Calculations on Sb_In in cubic InAs (F-43m) (charge +2, no free-carrier scattering, 1e20 defects/cm³, 300 K, relaxation-time approximation) with PBEsol (partly with r2SCAN force constants) + T-matrix and Boltzmann transport (remark: the same calculation in r2SCAN missed its lab check on dopants that give free carriers; the defect's scattering is probably a little low; the host's gap nearly or wholly closes in this functional) yield a phonon frequency (below which 50% of the heat is carried) of 0.94 THz and a phonon mean free path (below which 50% of the heat is carried) of 350 nm.
With PBEsol (partly with r2SCAN force constants) + T-matrix and Boltzmann transport, we obtain for Er_Zn in B4 ZnO (charge +1, no free-carrier scattering, 1e20 defects/cm³, 300 K, relaxation-time approximation) (remark: the same calculation in r2SCAN missed its lab check on dopants that give free carriers; the defect's scattering is probably a little low) a phonon frequency (below which 50% of the heat is carried) of 2.6 THz and a phonon mean free path (below which 50% of the heat is carried) of 40 nm.
With HSE06 (partly with r2SCAN force constants) + T-matrix and Boltzmann transport, we obtain for K on Ga's site in wurtzite GaN (P63mc) (charge -2, no free-carrier scattering, 1e20 defects/cm³, 300 K, relaxation-time approximation) (remark: the same calculation in r2SCAN missed its lab check on dopants that give free carriers; the defect's scattering is probably a little low) a phonon frequency (below which 50% of the heat is carried) of 2.0 THz and a phonon mean free path (below which 50% of the heat is carried) of 660 nm.
Calculations on Zr_Ge in zinc blende GeSi (F-43m) (ordered model, neutral, Zr relaxed off the site, 1e20 defects/cm³, 300 K, relaxation-time approximation) with PBEsol (partly with r2SCAN force constants) + T-matrix and Boltzmann transport (remark: the same calculation in r2SCAN missed its lab check; from a small supercell, whose images affect the defect strongly; the real, disordered material conducts heat much less well) yield a phonon frequency (below which 50% of the heat is carried) of 1.2 THz and a phonon mean free path (below which 50% of the heat is carried) of 910 nm.
With r2SCAN + T-matrix and Boltzmann transport, we obtain for Be_Ge in diamond-cubic Ge (charge -2, no free-carrier scattering, 1e20 defects/cm³, 300 K, relaxation-time approximation) (remark: this method missed its lab check on dopants that give free carriers) a phonon frequency (below which 50% of the heat is carried) of 1.3 THz and a phonon mean free path (below which 50% of the heat is carried) of 520 nm.
Calculations on C on Be's site in wurtzite BeO (P63mc) (charge +2, no free-carrier scattering, 1e20 defects/cm³, 300 K, relaxation-time approximation) with HSE06 (partly with r2SCAN force constants) + T-matrix and Boltzmann transport (remark: the same calculation in r2SCAN missed its lab check on dopants that give free carriers; the defect's scattering is probably a little low) yield a phonon frequency (below which 50% of the heat is carried) of 6.3 THz and a phonon mean free path (below which 50% of the heat is carried) of 120 nm.
With HSE06 (partly with r2SCAN force constants) + T-matrix and Boltzmann transport, we obtain for Na_i in 3C-SiC (F-43m) (charge +1, no free-carrier scattering, 1e20 defects/cm³, 300 K, relaxation-time approximation) (remark: the same calculation in r2SCAN missed its lab check on dopants that give free carriers; the defect's scattering is probably a little low; may not be converged in the phonon mesh) a phonon frequency (below which 50% of the heat is carried) of 3.1 THz and a phonon mean free path (below which 50% of the heat is carried) of 1100 nm.
Calculations on W_i in diamond (C) (neutral, 1e20 defects/cm³, 300 K, relaxation-time approximation) with r2SCAN + T-matrix and Boltzmann transport (remark: this method missed its lab check) yield a phonon frequency (below which 50% of the heat is carried) of 13 THz and a phonon mean free path (below which 50% of the heat is carried) of 110 nm.
With HSE06 (partly with r2SCAN force constants) + T-matrix and Boltzmann transport, we obtain for Cl on P's site in zinc-blende GaP (F-43m) (charge +2, no free-carrier scattering, 1e20 defects/cm³, 300 K, relaxation-time approximation) (remark: the same calculation in r2SCAN missed its lab check on dopants that give free carriers; the defect's scattering is probably a little low) a phonon frequency (below which 50% of the heat is carried) of 1.4 THz and a phonon mean free path (below which 50% of the heat is carried) of 620 nm.
Calculations on C_O in α-Ga2O3 (charge +4, C relaxed off the site, like an interstitial beside a vacancy, no free-carrier scattering, 1e20 defects/cm³, 300 K, relaxation-time approximation) with r2SCAN + T-matrix and Boltzmann transport (remark: this method missed its lab check on dopants that give free carriers; the defect's scattering is probably a little low) yield a phonon frequency (below which 50% of the heat is carried) of 2.0 THz and a phonon mean free path (below which 50% of the heat is carried) of 46 nm.
Calculations on Hf_Mg in rock salt MgO (charge +2, no free-carrier scattering, 1e20 defects/cm³, 300 K, relaxation-time approximation) with r2SCAN + T-matrix and Boltzmann transport (remark: this method missed its lab check on dopants that give free carriers; the defect's scattering is probably a little low) yield a phonon frequency (below which 50% of the heat is carried) of 6.8 THz and a phonon mean free path (below which 50% of the heat is carried) of 21 nm.
With r2SCAN + T-matrix and Boltzmann transport, we obtain for Si_Zn in Ga1 In1 O4 Zn1 (R3m) (ordered model, charge +2, no free-carrier scattering, 1e20 defects/cm³, 300 K, relaxation-time approximation) (remark: this method missed its lab check on dopants that give free carriers; the defect's scattering is probably a little low; the real, disordered material conducts heat much less well) a phonon frequency (below which 50% of the heat is carried) of 1.3 THz and a phonon mean free path (below which 50% of the heat is carried) of 250 nm.